Simulation summary

Formula & Space group & Theory & Effective mass of electrons [mₑ] \\
\hline
LaAcNb$_2$O$_8$ (lanthanum actinium niobium oxide) & I-4, tetragonal & r²SCAN & 3.90 \\
Mn$_7$Si$_3$O$_{14}$ & P2$_1$, monoclinic & r²SCAN+U & 42.00 \\
LiScP2S6 & P-31c & r²SCAN+rVV10 & 1.30 \\
C$_{12}$H$_{14}$N$_2$O$_4$Zn & P-1, triclinic & r²SCAN+rVV10 & 6.00 \\
Zn$_4$MnS$_5$ (zinc manganese sulfide) & Cm, monoclinic & r²SCAN & 0.28 \\
Ag2ScGaSe4 & #82 & r²SCAN+rVV10 & 0.87 \\
K-Li-Bi compound K$_5$LiBi$_2$ & P6$_3$/mmc, hexagonal & r²SCAN+rVV10 & 0.15 \\
PbInCrCl$_6$ (lead indium chromium chloride) & P312, trigonal & r²SCAN+U+rVV10 & 3.30 \\